{"compound": "B₅PAs₂Sb₂", "space_group": "Imm2", "method": "PBEsol", "softest optical mode frequency at q = 0 (negative if unstable) [cm-1]": 106.3}
{"compound": "ZrSiC₂", "space_group": "P3m1", "method": "SOGGA11", "softest optical mode frequency at q = 0 (negative if unstable) [cm-1]": 170.6}
{"compound": "Sc₃Ni₂Zn", "space_group": "P4/mmm", "method": "HSE06", "softest optical mode frequency at q = 0 (negative if unstable) [cm-1]": 90.27}
{"compound": "YAg₂Zn₂", "space_group": "I4/mmm", "method": "SG4", "softest optical mode frequency at q = 0 (negative if unstable) [cm-1]": 102.3}
{"compound": "CuZnSb", "space_group": "Cmcm", "system": "cell parameters taken from CuZnBi", "method": "r2SCAN+rVV10", "softest optical mode frequency at q = 0 (negative if unstable) [cm-1]": 56.83}
{"compound": "Zn₂Cd₃S₂Te₃", "space_group": "Imm2", "method": "Stillinger-Weber (force field)", "softest optical mode frequency at q = 0 (negative if unstable) [cm-1]": 53.07}
{"compound": "InAl4NAs4", "space_group": "R3m", "method": "PBEsol", "softest optical mode frequency at q = 0 (negative if unstable) [cm-1]": 23.98}
{"compound": "LaRh₂Si₂N", "space_group": "I4/mmm", "system": "biaxially strained by +4.5% in the (100) plane", "method": "PET-OMAD-S (machine-learned potential)", "softest optical mode frequency at q = 0 (negative if unstable) [cm-1]": 56.71}